| crystal | space group | system | theory | remark | result |
|---|---|---|---|---|---|
| trigonal F<sub>6</sub>LiRbRu (11-20) | #149 | 7.9 Å thick layer | DFT-r2SCAN | - | electron affinity 6.1 eV |
| rhombohedral CNTiZr | #160 | neutral titanium-on-zirconium antisite (Ti<sub>Zr</sub>), 28-atom supercell, referenced to the pure elements | MACE-MPA-0 (machine-learned potential) | - | defect formation energy 0.0 eV |
| orthorhombic dicalcium stannate (100) | #55 | 5.7 Å thick layer | HSE12s | doubtful: it includes the strain energy of another functional's geometry | surface energy 1.7 J/m² |
| trigonal SSe<sub>3</sub>SnTa | #156 | neutral tin-on-sulfur antisite (Sn<sub>S</sub>), 24-atom supercell, referenced to the pure elements | r2SCAN+rVV10 | doubtful: it includes the strain energy of another functional's geometry | defect formation energy 2.6 eV |
| tetragonal Fe<sub>3</sub>MnSe<sub>4</sub> | #111 | indium dopant on a manganese site (In<sub>Mn</sub>), 1 of 4 replaced | DFT-PBEsol | - | lattice constant a 5.325 Å; lattice constant c 5.343 Å; mean distance from the doped site to its 10 nearest neighbours 2.663 Å; change in volume per atom 0.691 % |
| Zn3SSe2 | I-4m2 | - | r2SCAN50 | - | theoretical widest gap near the Fermi level 5.242 eV; theoretical gap between filled and empty levels 5.242 eV |
| trigonal AlCNSi | #156 | - | DFT-r2SCAN | - | bulk modulus 218 GPa |
| Nb2WAlC2 | P63mc | - | DFT-PBEsol | - | density of states within about 0.4 eV of the Fermi level 0.393 states/eV per atom |